When AlMnCrV (space group F-43m) is calculated with r2SCAN, the largest atomic moment is 2.53 μB, the magnetisation is 0.67 T and the size of the spin polarisation at Fermi level is 64 %.